Calculated properties

crystal; symmetry; case; functional; remark; result
amorphous In-Ga-Zn oxide (In:Ga:Zn = 1:1:2); -; "O atom (bonded to 2 In and 2 Zn; 3.15 Å from the defect) at an O vacancy holding one H (charge -1; as H on metal; the missing O was bonded to 1 In, 1 Ga and 1 Zn; nearest metals Ga at 1.7 Å, In at 2.2 Å, Zn at 2.4 Å, Zn at 3.1 Å and Zn at 3.2 Å)"; r2SCAN; "not checked against measurements; a learned potential made the glass; it may ionize in a larger cell; metals trap two of the electrons, and in HSE06 such forms are almost never as stable as charge +1; without the cell's charged background, about 0.2 eV higher per unit of positive charge; with the core hole its sign may differ"; "O 1s binding energy shift in the initial-state approximation, relative to the O mean in the pristine film -0.02 eV; initial-state O 1s core-level shift (CLS) from the same atom's binding energy in the pristine structure 0.07 eV"
amorphous Ga-Zn oxide (Ga:Zn = 1:1); -; "O atom (bonded to 1 Ga and 3 Zn; 3.15 Å from the defect) at an O vacancy with one H 2.8 Å away (charge -1; as H on metal; the missing O was bonded to 2 Ga and 1 Zn; the metals nearest to the vacant site are Ga at 1.5 Å, Zn at 1.9 Å, Ga at 2.1 Å, Zn at 3.3 Å and Ga at 3.4 Å)"; r2SCAN; "such values missed their lab check; a learned potential made the glass; metals trap two of the electrons"; "nuclear quadrupole coupling constant C_Q of ¹⁷O -3.76 MHz; η (EFG) 0.65"
perovskite BaZrO3 with 1 Zr replaced by Sc and 1 O by F in a supercell of 8 formula units; -; min-energy config. found, stress = 0, SG Pm, axes apc ≤ bpc ≤ cpc; LDA; the same calculation in PBEsol on the r2SCAN+rVV10 structure missed its lab check; "optical dielectric constant along the a axis 4.83; b-axis optical permittivity 4.74; cc component of the high-frequency dielectric tensor ε∞ 4.89"
monoclinic ZrO2; P21/c; Hf on Zr's site next to interstitial H, charge -1; r2SCAN; such values missed their lab check; "O 1s binding energy shift relative to defect-free bulk in the initial-state approximation (single atom 0.6 Å from the defect centre) -0.47 eV; O 1s binding energy shift relative to defect-free bulk in the initial-state approximation (single atom 2.2 Å from the defect centre) -0.09 eV; O 1s binding energy shift relative to defect-free bulk in the initial-state approximation (single atom 2.3 Å from the defect centre) -0.29 eV; O 1s binding energy shift relative to defect-free bulk in the initial-state approximation (single atom 2.4 Å from the defect centre) -0.30 eV; O 1s binding energy shift relative to defect-free bulk in the initial-state approximation (single atom 2.9 Å from the defect centre) -0.21 eV; O 1s binding energy shift relative to defect-free bulk in the initial-state approximation (single atom 3.0 Å from the defect centre) -0.08 eV"
β-phase Ga2O3(001) with an amorphous SiO2 overlayer; -; "O atom (bonded to 3 Ga at 1.82 to 1.95 Å; 5.1 Å into the β-Ga2O3 from the interface) in a stack"; HSE06 ΔSCF; "atoms' shifts narrowly missed their lab check; one small model of the interface"; O 1s core-level shift relative to the mean binding energy inside the β-Ga2O3 -0.39 eV
a-InGaZnO (In:Ga:Zn = 3:1:1); -; "In atom (neighbours O at 2.09, 2.10, 2.28 and 2.29 Å; H at 1.91 Å; nearest metal Ga at 3.19 Å; 1.91 Å from the defect) at an O vacancy holding one H (charge +1; as H on metal; the missing O was bonded to 4 In; nearest metals In at 2.1 Å, In at 2.2 Å, In at 2.6 Å, In at 2.6 Å and In at 3.7 Å)"; HSE06 ΔSCF on r2SCAN geometries; "not checked against measurements; a learned potential made the glass; without the cell's charged background, about 0.2 eV higher per unit of positive charge"; In 3d core-level binding energy shift relative to the In average in the defect-free film 0.56 eV
bare InN(10-10) surface; -; "reaction PH3(g) → PH2* + H* (dissociative adsorption; PH2 goes to the N atom and H to the In atom) at two bonded surface atoms (bare In and bare N), lateral cell area of 1.61 nm²"; r2SCAN+rVV10; not checked against measurements; "E_ads before reaction (negative = bound) -1.21 eV; reaction energy relative to the separated reactants -2.23 eV"
F-adsorbed Cu(100) (θ = 15.8 F/nm², initially adsorbate-free surface); -; removal of one surface atom as Cu(g), A = 1.01 nm² per surface cell; rev-vdW-DF2//r2SCAN+rVV10; "not checked against measurements; a rebuilt layer, which a real surface needn't reach; an upper bound"; minimum removal energy over the sites sampled, any ligands coming from the surface 3.49 eV
amorphous oxide of In and Ga in the atomic ratio 1:2; -; "O atom (neighbours Ga at 1.78 Å (which has 4 O), In at 1.97 Å (4 O); 2.92 Å from the defect) at an O vacancy (charge 0; the missing O was bonded to 2 In and 1 Ga; nearest metals In at 1.8 Å, Ga at 1.8 Å, In at 2.5 Å, Ga at 3.6 Å and Ga at 3.6 Å)"; LAK on r2SCAN geometries; "such values missed their lab check; a learned potential made the glass"; "nuclear quadrupole coupling constant C_Q of ¹⁷O -6.86 MHz; η (EFG) 0.26"
Zn-Ti co-doped h-BN-like AlN (16.7% Zn, 16.7% Ti of cation sites), constrained to be planar; -; 0% biaxial strain relative to the wurtzite phase's (0001) plane, one Al32Zn8Ti8N48 SQS cell; LDA; not checked against measurements; "a-axis length 3.142 angstrom; c-axis lattice constant 4.454 angstrom"
a-InGaZnO (In:Ga:Zn = 1:4:1); -; "Ga atom (bonded to 5 O; 3.47 Å from the defect) at interstitial H (charge -1; as a hydroxyl; nearest metals Zn at 2.3 Å, Ga at 2.3 Å, In at 2.5 Å, Ga at 2.8 Å and Ga at 3.0 Å)"; r2SCAN; "not checked against measurements; a learned potential made the glass; metals trap two of the electrons, and in HSE06 such forms are almost never as stable as charge +1; without the cell's charged background, about 0.2 eV higher per unit of positive charge; with the core hole its sign may differ"; "Ga 1s binding energy shift in the initial-state approximation, relative to the Ga mean in the pristine film -0.39 eV; initial-state Ga 1s core-level shift (CLS) from the same atom's binding energy in the pristine structure -0.07 eV"
alpha-quartz SiO2; -; K in an interstitial position neighboring Si-site C, charge 0, spin 1/2, about C1 symmetry, nucleus: O with 1 C at 1.38 Å, 1 Si at 1.64 Å and 1 K at 2.80 Å, 1.38 Å from the atom with the most spin; HSE06; -; "smallest-magnitude principal value of the ¹⁷O hyperfine tensor 6.83 MHz; ¹⁷O HFC principal value Aii (second largest in magnitude) 7.20 MHz; oxygen-17 hyperfine interaction tensor eigenvalue farthest from zero -43.3 MHz; core-polarisation term of the isotropic ¹⁷O HFCC 12.2 MHz"
binding of the NO3⁻ anion to [VO(H2O)5]²⁺ yielding [VO(NO3)(H2O)4]⁺ + H2O in water; -; ligand, in any protonation state: nitrate; r2SCAN-D4/SMD//B3LYP-D4 with 12 explicit outer waters; "the same calculation in ωB97M-V/SMD missed its lab check; the method's mean absolute error on like measurements is 2.9 log units; a structure keeps a stray imaginary mode"; log10 of the stability constant at 25 °C 3.4
IrCl3 adsorbed on Si-terminated IrSi(011) (axes b < a < c) precovered with 7.6 Cl per nm²; -; 1.57 nm² cell; rev-vdW-DF2; "the layer rearranges into a higher form than its reference, and a lower one may exist; an adsorbed state may be short-lived"; "sum of net atomic Bader charges over the adsorbate -1.04 e; work-function difference between the surface with and without the adsorbate 0.11 eV; maximum harmonic vibrational wavenumber of the adsorbate 359 cm⁻¹"
reaction Si(CH3)2(N(CH3)2)(NH2)(g) + NH3(g) → Si(CH3)(N(CH3)2)(NH2)2(g) + CH4(g); -; -; transition-state theory with Eckart tunneling on r2SCAN-D4//ωB97X-D3(BJ); the same calculation in ωB97M-V missed its lab check on rates; "log10 k at 100 °C (high-pressure limit, k in cm³ molecule⁻¹ s⁻¹) -40.2; log10 k at 200 °C (high-pressure limit, k in cm³ molecule⁻¹ s⁻¹) -34.8; log10 k at 300 °C (high-pressure limit, k in cm³ molecule⁻¹ s⁻¹) -31.2; log10 k at 400 °C (high-pressure limit, k in cm³ molecule⁻¹ s⁻¹) -28.6"
gaseous GeH2(GeH3); -; name: (germyl)dihydridogermanium; binary-encounter-Bethe (BEB) theory on G0W0 levels//ωB97X-D3(BJ); not checked against measurements; "Maxwellian electron-impact ionization rate coefficient at Te = 2 eV 5.1e-16 m³/s; Maxwellian electron-impact ionization rate coefficient at Te = 3 eV 3.5e-15 m³/s; Maxwellian electron-impact ionization rate coefficient at Te = 5 eV 1.9e-14 m³/s; Maxwellian electron-impact ionization rate coefficient at Te = 10 eV 8.7e-14 m³/s"
wurtzite AlN; P63mc; Mg on Al's site next to O on N's site, charge +1, spin 1/2, about Cs symmetry, nucleus: Al with 4 N at 1.87 to 1.91 Å, 1.91 Å from the atom with the most spin; DD-PBE0 on HSE06 geometries; the isotropic part lacks core polarization; "a_iso(²⁷Al) -26.3 MHz; ²⁷Al anisotropic hyperfine constant b (A∥ = a + 2b) 1.48 MHz"
MgO(100) at zero adsorbate coverage; -; ligand transfer O* + WOF4 → O-WOF3* + F*, which hands F to a top Mg atom (originally bonded to 5 O), A = 1.41 nm² per surface cell; r2SCAN+rVV10; -; "product-state length of the new F-Mg bond 1.99 angstrom; product-state length of the new W-O bond 1.86 angstrom"
rutile SnO2; No. 136; Sn-site Au, charge 0, spin 1/2, about C2h symmetry, nucleus: O with 1 Au at 2.03 Å and 2 Sn at 2.07 to 2.10 Å, 2.03 Å from the atom with the most spin, mean of 2 alike; PBEsol on HSE06 geometries; -; "isotropic hyperfine parameter a for ¹⁷O -16.5 MHz; ¹⁷O anisotropic hfi parameter (A∥ − a)/2 -5.04 MHz; ¹⁷O quadrupole coupling constant 9.06 MHz; net unpaired spin inside the atomic Voronoi polyhedron 0.029 electrons"
aqueous conversion of [Hg(C3H2O4)2(H2O)]²⁻ (distorted seesaw, singlet, ligand bound by 3 carboxyl O) to [Hg(C3H2O4)2(H2O)2]²⁻ (trigonal bipyramidal, singlet, ligand bound by 3 carboxyl O); -; "balanced by liquid water; ligand, in any protonation state: malonate"; ωB97M-V/SMD//B3LYP-D4 with no outer waters; not checked against measurements; standard free energy change ΔG° at 25 °C 12.9 kJ mol⁻¹
a-InGaZnO (In:Ga:Zn = 2:1:1); -; "O atom (bonded to 4 In; 2.38 Å from the defect) at an O vacancy with one H 2.6 Å away (charge -1; as H on metal; the missing O was bonded to 3 In; the metals nearest to the vacant site are In at 1.7 Å, In at 1.8 Å, In at 2.3 Å, In at 3.1 Å and Ga at 3.4 Å)"; HSE06 on r2SCAN geometries; "such values missed their lab check; a learned potential made the glass; it may ionize in a larger cell; metals trap two of the electrons, and in HSE06 such forms are almost never as stable as charge +1; the sign means little, as η is near 1"; nuclear quadrupole coupling constant C_Q of ¹⁷O -2.29 MHz
fluorinated monoclinic HfO2(-111), with 18.3 F per nm²; -; "surface F atom (bonded to Hf, and to Al of the adsorbate; 0.1 Å above the adsorbate-free surface's top heavy atom) beside intact adsorbed AlEt3, coverage 0.76 per nm²"; r2SCAN on r2SCAN+rVV10 geometries; "the surface is metastable, as it has a lower form; partly dissociated, with a bond stretched by over 18%; a bond of the surface opens"; "F Bader charge (ground state) -0.82 e; Q_Bader of F (final state, incl. core-hole charge) -0.04 e"
alpha-Al2O3; No. 167; Al-site Zr neighboring Al-site La, charge -1, spin 1, about C1 symmetry, nucleus: Zr with 6 O at 2.08 to 2.24 Å, part of the defect and with the most spin; PBEsol on HSE06 geometries; "hardly checked against measurements for such a metal; much of the isotropic part may be the PAW potential's error; the isotropic part is numerically unsure by about 3 MHz; the orbital term is left out, and may be large; the isotropic part lacks core polarization"; isotropic component of the ⁹¹Zr hyperfine tensor 38.9 MHz
amorphous In-Ga oxide (In:Ga = 1:5); -; "Ga atom (bonded to 5 O; 3.77 Å from the defect) at an O vacancy (charge 0; the missing O was bonded to 1 In and 2 Ga; nearest metals Ga at 1.5 Å, In at 1.8 Å, Ga at 2.3 Å, Ga at 3.2 Å and Ga at 3.4 Å)"; LAK on r2SCAN geometries; "such values missed their lab check; a learned potential made the glass"; ⁷¹Ga quadrupolar coupling constant C_Q 16.2 MHz
RuCl2(CO)3 adsorbed on the Ru(0001) surface precovered with 3.9 × 10^14 Cl atoms/cm²; -; lateral cell area: 1.02 nm²; r2SCAN+rVV10//rev-vdW-DF2; "the same calculation in rev-vdW-DF2 missed its lab check on clean surfaces; the layer rearranges into a higher form than its reference, and a lower one may exist"; E_ads (negative if bound) -4.49 eV
GaAs; -; As-site Si neighboring As-site O, lowest-energy structure taken separately for each charge; DD-r2SCAN; -; "algebraically smallest eigenvalue of Pij, the elastic dipole tensor, in the 0 charge state (positive if the crystal expands) -11.0 eV; intermediate principal elastic dipole component, charge 0 (sign convention: positive = expansive) -10.8 eV; highest principal component of the elastic dipole tensor, P_max (charge state 0, positive for expansion of the host) -0.4 eV"
a-InGaZnO (In:Ga:Zn = 2:1:3); -; Zn atom (bonded to 5 O at 1.92 to 2.20 Å), pristine, quenched model 6; HSE06 on r2SCAN geometries; "such values missed their lab check; a learned potential made the glass; the sign means little, as η is near 1"; ⁶⁷Zn quadrupole coupling C_Q (eQV_zz/h) 27.4 MHz
reaction AlCl3* → AlCl2* + Cl* on Al-terminated RuAl(100) precovered with 5.6 Cl per nm²; -; lateral cell area: 1.07 nm²; RPBE//rev-vdW-DF2; "the saddle has no imaginary mode on a rigid slab; the search may have missed a lower arrangement of the layer; any barrier to entering the layer is left out"; saddle-point energy with respect to the gaseous reactant 0.09 eV
added Ru atom in a-SiCN:H (H content 21 at.%); -; defect charge 0, energetically preferred site of each cell, arithmetic mean over cells; PBEsol on r2SCAN geometries; "not checked against measurements; the glass is a bond-switching model; charge or spin leaves the guest in some cells; an electronic state is unsure; the guest binds to a flaw of the glass in some cells; the glass settled further in some cells; this method may prefer other sites"; E_sol vs. bulk Ru 0.88 eV
O at an interstitial site in amorphous Ga-Zn oxide (Ga:Zn = 1:2 at. ratio); -; site that relaxes to a peroxide ion in charge state 0, with one O bonded to two Ga at 1.94 and 1.94 Å and the second O to two Zn at 2.05 and 2.06 Å, EF = E_CBM, μ referenced to ½O2; HSE06; "a learned potential made the glass; not checked against measurements, and a related check on crystals missed; a single hole may be bound too weakly; one site in one model"; defect formation energy E^f[X^q] for q = -1 -0.27 eV
SiO2 on Si(110); -; Si dangling bond (backed by three Si, a centre of the Pb family) with added F near the interface, at a depth of 0.9 Å in the Si from interface 2; HSE06; "one site in one model; the site was built around H, so may be tight; a lower structure may be missing; not checked against measurements"; "energy change on passivation, with atoms exchanged with F2 molecules and the Fermi level at the centre of the silicon band gap (negative if energy is released) -4.51 eV; energy of the passivation reaction consuming HF and liberating 1/2 H2, for a Fermi level in the middle of the Si gap (negative values exothermic) -1.61 eV"
(111)-oriented germanium in which every top surface atom carries one H atom; -; etch step (*Ge)GeHCl2 + HF(g) + H2O(g) → *GeH + GeHCl2F(g) + H2O(g) (HF breaking the last Ge-Ge back bond, with H2O as the proton's relay), 1.25 nm² slab model; r2SCAN+rVV10; its k-points omit Γ, so the gap may be too wide; "highest occupied level of the slab relative to the vacuum level before reaction -5.13 eV; vacuum-aligned LUMO level of the starting slab -3.64 eV; slab HOMO energy vs. vacuum after reaction, with any gas-phase product removed -4.69 eV; lowest unoccupied orbital energy ε_LUMO of the slab relative to E_vac (post-step, any volatile product removed) -3.20 eV"